DFT results

- zinc-blende boron nitride, Hf dopant on a B site (Hf_B), +1 charge state, 1 × 10²⁰ defects per cm³, excluding phonon scattering by free carriers: PBEsol (partly with r2SCAN force constants) + T-matrix and Boltzmann transport (remark: the same calculation in r2SCAN missed its lab check on dopants that give free carriers; the defect's scattering is probably a little low; from a small supercell, whose images affect the defect strongly) κL (300 K, boundary MFP 20 nm) 56.4 W/m·K, κL (300 K, boundary MFP 100 nm) 132 W/m·K, κL (300 K, boundary MFP 1000 nm) 208 W/m·K